Simulation summary

CuC₄N₂H₄Cl₂, two-dimensional crystal by r2SCAN -> calculated widest gap near the Fermi level 1.272 eV, calculated gap between filled and empty levels 1.272 eV
(100) MnMgGe surface (space group P4/nmm, no. 129), 5.7 Å slab by PBEsol -> work function 4.12 eV
(110) AgY₂Se surface (space group Cmcm, no. 63), 3.9 Å slab by optPBE-vdW (remark: doubtful: it includes the strain energy of another functional's geometry) -> surface energy 1.15 J/m2
NbIr3 (space group Pm-3m) by HSEsol -> density of states within about 0.4 eV of the Fermi level 0.254 states/eV per atom
BaAgP (space group P63/mmc), (11-20) surface, 8.9 Å film by PBEsol -> electron affinity 2.68 eV
GeSi4C4Sn (space group Cm) by rev-vdW-DF2 -> density of states within about 0.4 eV of the Fermi level 0.108 states/eV per atom
La6SbBi2As3 (space group C2) by HSE06 -> density of states within about 0.4 eV of the Fermi level 0.109 states/eV per atom
Al₃CrLa₂ (space group P6₃/mmc, no. 194), substitutional Mo on the Cr site, 1-in-6 replacement by PBEsol+DMFT -> largest lasting moment of a d shell in the paramagnet 4.059 μB, largest instantaneous moment of a d shell 4.194 μB